formula, space group, case, theory, remark, result
Ca3SnTe4, P4/mmm, -, r2SCAN with spin–orbit coupling, "The undoped crystal's own electrons and holes change the coefficient by 10 μV/K or more up to 10¹⁸ per cm³ at 900 K, and the second set's often at heavier doping and lower temperature too. Those values hang on the gap, and on giving electrons and holes the same relaxation time. r2SCAN usually makes a gap too narrow. HSE06 gives these bands a gap of 0.86 eV", number density of carriers of each sign without doping at 300 K 2e+13 cm⁻³
orthorhombic NbVIrPt, Pmmm, -, DFT-r2SCAN, -, zz component of the V electric-field-gradient tensor in its principal axis system 0.29 ×10²¹ V/m²; vanadium electric field gradient (EFG) asymmetry parameter 0.98
monoclinic BaZn2(PO4)2, P21/c, "O vacancy (V(O)), atomic position 4e: 0.44, 0.65, 0.62", DD-RSH-CAM, further charges may be stable, charge-state transition level (0/+2) referenced to the VBM 4.50 eV; charge-state transition level (0/+2) under the CBM 4.40 eV
tetragonal TiMnRh2, P4/mmm, -, r2SCAN with spin–orbit coupling, -, m_L(Mn) with spins along the c direction 0.012 Bohr magnetons; m_L(Rh) with spins along the c direction 0.023 Bohr magnetons; orbital moment of Mn for a-axis magnetisation 0.015 Bohr magnetons; orbital moment of Rh for a-axis magnetisation 0.023 Bohr magnetons
cubic Au3TiTe4, P-43m, 197Au Mössbauer spectrum, r2SCAN+rVV10, -, Au Mössbauer ΔE_Q -0.92 mm/s; zz component of the Au electric-field-gradient tensor in its principal axis system -8.69 ×10²¹ V/m²; gold electric field gradient (EFG) asymmetry parameter 0.00
tetragonal ZnV2O4, I41/a, -, DFT-r2SCAN, -, magnon bandwidth 84 meV
orthorhombic CuNiAuO4, Imma, 197Au Mössbauer spectrum, DFT-r2SCAN, -, Au Mössbauer ΔE_Q 0.71 mm/s; zz component of the Au electric-field-gradient tensor in its principal axis system 5.82 ×10²¹ V/m²; gold electric field gradient (EFG) asymmetry parameter 0.96
tetragonal La2Pt3AuAl4, P-4m2, -, DFT-r2SCAN, -, Au quadrupolar coupling constant C_Q (absolute value) 25.6 MHz; highest ν_NQR(Au) 12.8 MHz
tungstenite (tungsten disulfide), P63/mmc, P atom occupying a W lattice site (P(W)), r2SCAN+rVV10 with HSE06 band edges, further charges may be stable, charge-state transition level (−1/0) referenced to the VBM 0.35 eV; charge-state transition level (−1/0) under the CBM 1.22 eV
hexagonal Zr3Fe3GaGe2, P-62m, -, r2SCAN with spin–orbit coupling, -, orbital moment of Ga for a-axis magnetisation -0.003 Bohr magnetons; Zr orbital moment for magnetization along [120] -0.008 Bohr magnetons; Ga orbital moment for magnetization along [120] -0.003 Bohr magnetons
tetragonal MnPd5Sn, P4/mmm, -, r2SCAN with spin–orbit coupling, -, MAE per unit volume -0.063 MJ/m³; magnetic anisotropy energy (MAE) -0.046 meV per magnetic atom
monoclinic Ag2HfF7, C2/c, -, r2SCAN shifted to the HSE06 gap, -, α_direct at λ = 589 nm 7.5 per μm; η_max of an ideal 0.5 μm thick solar cell (direct transitions only) 19.3 %